Simulation summary

| Compound | Case | Theory | Remark | Specific resistance added to the clean boundary's [fΩ m²] | Specific resistance [fΩ m²] | Mean electron reflection probability [%] | Landauer conductance per area [×10¹⁵ S/m²] |
|---|---|---|---|---|---|---|---|
| Sn at the Σ9 (114)[1-10] symmetric tilt grain boundary in fcc Ir | substituting for Ir, 0.8 solute atoms per nm² | r2SCAN + Landauer transport | this method missed its lab check on pure metals' clean boundaries; a lower structure may exist; may not be converged | -0.014 | 0.536 | 52.3 | 0.9750 |
| Si solute at the Σ9 (114)[1-10] STGB in bcc W | solute in place of W, solute density per area 4.69 nm⁻² | r2SCAN + Landauer transport | this method missed its lab check on pure metals' clean boundaries; may not be converged | 0.95 | 2.27 | 66.4 | 0.2923 |
| silver at the Σ13 (431) symmetric tilt boundary about the [-111] axis in fcc copper | solute in place of Cu, solute density per area 1.02 nm⁻² | LAK + Landauer transport | the same calculation in r2SCAN missed its lab check on pure metals' clean boundaries; may not be converged | 0.008 | 0.155 | 15.2 | 0.9789 |